Simulation summary

formula, space group, method, remark, result
quadruple perovskite PrMn7O12, "C2/m, No. 12", r²SCAN+U, 4f levels left out, total moment (4f moments not included) 28.00 μB per formula unit; non-4f contribution to the magnetisation 1.56 T; Fermi-level spin polarization in percent (4f moments excluded) 100
NaNd2OsO6, P21/c, r2SCAN, -, total moment (4f moments not included) 0.00 μB per formula unit